Simulation summary

compound & space group & functional & result & expt. \\
\hline
Ca5MgPd6 & Immm, no. 71 & DFT (r2SCAN) & imaginary part of the interband dielectric function at 0.5 eV 70; imaginary part of the interband dielectric function at 0.75 eV 58; imaginary part of the interband dielectric function at 1 eV 41; imaginary part of the interband dielectric function at 1.25 eV 21; imaginary part of the interband dielectric function at 1.5 eV 11; imaginary part of the interband dielectric function at 2 eV 6.3 & - \\
LiTh2(PO4)3 & Cc, no. 9 & DFT (r2SCAN) & energy above the convex hull 0.0 meV per atom; cohesive energy 6.31 eV atom⁻¹; mass per unit volume 5.29 g cm⁻³; heat of formation with spin-orbit effects included -3.108 eV atom⁻¹ & density 5.294 g/cm³ (monoclinic, X-ray diffraction) \\
CaHfSb2 & R-3m, no. 166 & r2SCAN+rVV10 & optical reflectivity R at 450 nm 32 %; optical reflectivity R at 550 nm 32 %; optical reflectivity R at 633 nm 46 %; optical reflectivity R at 650 nm 49 % & - \\
CsAg2P6O18 & C2/m & DFT (r2SCAN) & E_f -1.94 eV atom⁻¹ & - \\
VCr & Pm-3m, no. 221 & DFT (r2SCAN) & Drude plasma energy ħΩ_p 6.53 eV; Fermi-surface rms average of vF 4.69 ×10⁵ m/s; product of resistivity and mean free path 5.83 ×10⁻¹⁶ Ω m²; transport spin polarisation -40 % & - \\
LaMnGeO5 & P-1, no. 2 & r2SCAN+U & electron effective mass at 3° from the c axis 1.1 mₑ; electron effective mass at 19° from the b axis 10 mₑ & - \\
TlAg2PdF8 & Cmmm, no. 65 & DFT (r2SCAN) & E_f -1.55 eV atom⁻¹ & - \\
TlSH & Cmcm, no. 63 & DFT (r2SCAN) & electric field gradient Vzz at S 15.7 ×10²¹ V/m²; (Vxx − Vyy)/Vzz at the S site 0.11; absolute value of eQV_zz/h at the sulfur nucleus 26.4 MHz; highest S NQR frequency 13.2 MHz & - \\
Cs2Se3S2 & C2/m, no. 12 & r2SCAN+rVV10 & optical reflectivity R at 450 nm 24 %; optical reflectivity R at 550 nm 23 %; optical reflectivity R at 633 nm 24 %; optical reflectivity R at 650 nm 25 % & - \\
MgZn2Ga & P4/mmm & DFT (r2SCAN) & real part ε1 of the complex permittivity for 633 nm light -39; optical dielectric constant (imaginary part, 633 nm) 36 & - \\
Ba2Zn3Al & Cm, no. 8 & DFT (r2SCAN) & bulk elastic modulus 30 GPa & - \\
Nb2Si & Pnma & DFT (r2SCAN) & optical reflectivity R at 450 nm 51 %; optical reflectivity R at 550 nm 54 %; optical reflectivity R at 633 nm 56 %; optical reflectivity R at 650 nm 56 % & - \\